Simulation summary

With PET-OMAD-S (machine-learned potential), we obtain for Mg2SiSnSr2 [P21/m] a lowest optical phonon at the zone centre (negative if imaginary) of 73.35 cm⁻¹.

With MACE-MPA-0 (machine-learned potential), we obtain for CdNZnZr4 [P-1] a lowest optical phonon at the zone centre (negative if imaginary) of 48.02 cm⁻¹.

With MACE-MPA-0 (machine-learned potential), we obtain for MnFeCo2As2 [Pmc21] a lowest optical phonon at the zone centre (negative if imaginary) of 83.00 cm⁻¹.

With DFT (PBEsol), we obtain for Cs2O7U2 [C2/m] (+2.25% biaxial strain in the (001) plane, other dimensions held) a lowest optical phonon at the zone centre (negative if imaginary) of 33.80 cm⁻¹, a mean electronic relative permittivity of 3.995 and a long-wavelength refractive index (mean over directions) of 1.999.

Calculations on COScY [R-3m] with DFT (PBEsol) yield a lowest optical phonon at the zone centre (negative if imaginary) of -66.59 cm⁻¹.

With MACE-MPA-0 (machine-learned potential), we obtain for Hf7Te [Fm-3m] a lowest optical phonon at the zone centre (negative if imaginary) of -69.55 cm⁻¹.

With PET-OMat-S (machine-learned potential), we obtain for Cr3Ge2Ta3 [R32] a lowest optical phonon at the zone centre (negative if imaginary) of 110.2 cm⁻¹.

Calculations on GaAlAsSb [Pmc21] with PET-OMat-S (machine-learned potential) yield a lowest optical phonon at the zone centre (negative if imaginary) of 49.02 cm⁻¹.